Task: estimate the LDA result for substitutional Sn on the Mn site (next to 3 F and 3 S) in LiMn<sub>3</sub>S<sub>4</sub>F<sub>2</sub> (P-3m1) (1 in 9).
Answer: density of states within about 0.4 eV of the Fermi level 0.288 states/eV per atom, spin polarisation near the Fermi level 10.12 %, net spin moment of the cell 32.39 μB and largest spin moment on one atom 4.484 μB